[transition-state theory on r²SCAN+rVV10] methylated a-SiO2 slab modeling SiOCH, bearing 2.8 Si-CH3 groups and 1.4 OH groups per nm², trimethoxy(propyl)silane adsorbed, 1.45 nm² supercell, gas pressure 10 Pa (remark: not checked against measurements; one patch of a glass that a learned potential made; the slab may have a lower form): log₁₀ of the equilibrium fractional surface coverage of the undissociated molecule at 250 °C, reactions excluded = -6.8